DFT results

At the transition-state theory on rev-vdW-DF2//r²SCAN+rVV10 (no better than guessing on published processes) level, the initial uptake of MoCl5 after the inhibitor aniline (100 Pa; a full layer wherever it stays) on pristine W(110) compared with an amorphous Si3N4 surface carrying 4.3 NH2 and 4.3 NH groups per nm² (partial pressure of the precursor: 10 Pa) (remark: this method missed its lab check on sticking probabilities; first steps on ideal surfaces, not a film's selectivity; one patch of a glass that a learned potential made; the limits are for a further step that takes 1 s or no time; the slab has a lower form; this approach missed its lab check on selectivity; uptake on Si3N4 may be too high; uptake on W(110) may be too high) shows a lower limit of log10 of the uptake-rate ratio W(110)/Si3N4 at 550 °C of 0.4 and an upper bound on log10 of the uptake-rate ratio, W(110) to Si3N4, at 550 °C of 1.4.